DFT results

| crystal | case | theory | remark | per-cell infrared absorption intensity summed over x and y in the surface plane [km/mol] |
|---|---|---|---|---|
| α-cristobalite SiO2(101) with a single-silanol density of 4.9 nm⁻² | band of the antisymmetric C-H stretch of CH3 bonded to Hf (2 modes per cell) at the reacting site after the step O-H* + HfCp2Me2 → O-Hf(C5H5)2Me* + CH4, simulation cell of 1.6 nm² | DFT (PBEsol) | not checked against measurements; the product may have lower forms; rough, from few k-points | 9.2 |